DFT results

Task: estimate the GGA-PBEsol result for the neutral H_i defect in hexagonal neptunium diboride (P6/mmm) (24-atom cell).
Answer: largest shift of a host atom 0.312 Å

Task: estimate the r²SCAN result for a neutral He interstitial in Fr2NbSeBr5 (I4mm) (36-atom cell).
Answer: largest shift of a host atom 0.040 Å

Q: What does r²SCAN give for the neutral H_i defect in tetragonal In9Sc2Ca (P4/mmm) (24-atom cell)?
A: The largest shift of a host atom is 0.243 Å.

Q: What does r²SCAN give for the neutral H_i defect in tetragonal AgPt5Si (P4/mmm) (28-atom cell)?
A: The largest shift of a host atom is 0.051 Å.

Task: estimate the r²SCAN result for the neutral V_S defect (site 4 of 4) in monoclinic AgS2 (Cc) (36-atom cell).
Answer: largest shift of a host atom 0.801 Å

Q: What does r²SCAN give for the neutral V_Au defect (site 3 of 3) in orthorhombic AgAu3Cs4 (Pmm2) (32-atom cell)?
A: The largest shift of a host atom is 0.139 Å.

Q: What does r²SCAN give for the neutral B_i defect in trigonal Zn2AgSr3Ba3 (P31m) (27-atom cell)?
A: The largest shift of a host atom is 1.775 Å.

Q: What does r²SCAN give for the neutral Sn_Ti defect in tetragonal SnV2Ti (P4_2/mmc) (32-atom cell)?
A: The largest shift of a host atom is 0.172 Å.

Q: What does r²SCAN give for the neutral V_Ir defect in rhombohedral Al4Ni2CoIr (R-3m) (32-atom cell)?
A: The largest shift of a host atom is 0.085 Å.

Task: estimate the GGA-PBEsol result for a neutral O interstitial in Ca6TiO8 (Fm-3m) (30-atom cell).
Answer: largest shift of a host atom 1.298 Å

Task: estimate the r²SCAN+D3(BJ) result for a neutral Se interstitial in Hf2SnSe6 (C2/m) (27-atom cell).
Answer: largest shift of a host atom 0.581 Å

Task: estimate the r²SCAN result for the neutral O_i defect in hexagonal Zn2RhLa6 (P-62m) (27-atom cell).
Answer: largest shift of a host atom 0.434 Å

Task: estimate the r²SCAN result for a neutral Cs interstitial in CsRbAuP (Ama2) (32-atom cell).
Answer: largest shift of a host atom 3.357 Å

Task: estimate the r²SCAN result for a neutral He interstitial in CdAl2Te4 (P-42m) (28-atom cell).
Answer: largest shift of a host atom 0.110 Å

Task: estimate the r²SCAN result for the neutral Li_i defect in rhombohedral AlIn6P6As (R3m) (42-atom cell).
Answer: largest shift of a host atom 0.100 Å

Q: What does r²SCAN+D3(BJ) give for a neutral S vacancy in Hg2SO4 (P2/c) (28-atom cell)?
A: The largest shift of a host atom is 1.445 Å.

Q: What does r²SCAN give for the neutral Li_i defect in rhombohedral LaOH (R-3m) (24-atom cell)?
A: The largest shift of a host atom is 0.173 Å.

Task: estimate the r²SCAN result for the neutral Ar_i defect in gallium antimonide (32-atom cell).
Answer: largest shift of a host atom 0.164 Å

Q: What does r²SCAN give for a neutral Li interstitial in Sr2CoNbO6 (Fm-3m) (40-atom cell) (remark: doubtful: the cells may be in different spin or electronic states, so their differences needn't come from the stated change)?
A: The largest shift of a host atom is 0.369 Å.

Q: What does r²SCAN give for the neutral Rh_Sn defect in trigonal SnRhLu (P31m) (27-atom cell)?
A: The largest shift of a host atom is 0.267 Å.

Q: What does r²SCAN give for the neutral Sn_i defect in triclinic GeSi3C3Sn (P1) (32-atom cell)?
A: The largest shift of a host atom is 1.046 Å.

Task: estimate the r²SCAN result for the neutral Zn_i defect in hexagonal Zn3Co2Sc3 (P-62m) (24-atom cell).
Answer: largest shift of a host atom 0.292 Å

Q: What does r²SCAN give for the neutral Fr_i defect in orthorhombic AuFr4Cl3 (Cmmm) (32-atom cell)?
A: The largest shift of a host atom is 0.958 Å.

Q: What does GGA-PBEsol give for the neutral Se_i defect in rhombohedral Hg3Cd5S4Se4 (R3m) (48-atom cell)?
A: The largest shift of a host atom is 1.028 Å.

Q: What does r²SCAN give for a neutral B interstitial in Ni3Cu (I4/mmm) (32-atom cell)?
A: The largest shift of a host atom is 0.138 Å.

Task: estimate the HSE result for the neutral V_O defect (site 2 of 4) in monoclinic MnCaGe2O7 (C2) (33-atom cell).
Answer: largest shift of a host atom 0.341 Å

Q: What does r²SCAN give for a neutral Ni interstitial in RuNiAl12 (Amm2) (28-atom cell)?
A: The largest shift of a host atom is 0.591 Å.

Task: estimate the r²SCAN result for the neutral V_O defect (site 3 of 4) in triclinic silver arsenate (P-1) (32-atom cell).
Answer: largest shift of a host atom 1.071 Å

Q: What does GGA-PBEsol give for a neutral Na interstitial in Na3PuO4 (Fmmm) (32-atom cell)?
A: The largest shift of a host atom is 0.673 Å.

Task: estimate the r²SCAN result for a neutral N interstitial in Mg7In (C2/m) (32-atom cell).
Answer: largest shift of a host atom 0.169 Å

Task: estimate the r²SCAN result for the neutral Ta_i defect in orthorhombic MoTaHf2Si2 (Pmc2_1) (24-atom cell).
Answer: largest shift of a host atom 2.276 Å

Task: estimate the r²SCAN result for the neutral O_i defect in trigonal In3AuNi2Y3 (P31m) (27-atom cell).
Answer: largest shift of a host atom 0.167 Å